DFT results

[r2SCAN+rVV10+SOC] lanthanum aluminum silicide (La2AlSi) [Pmc2_1, no. 26], (010) surface plane, slab thickness = 6.1 Å: density of states within about 0.2 eV of the Fermi level = 1.119 states/eV per atom
[r2SCAN+SOC] Ti2PtSi2 [P4/mbm], (100) surface, 15.4 Å film: density of states within about 0.2 eV of the Fermi level = 0.620 states/eV per atom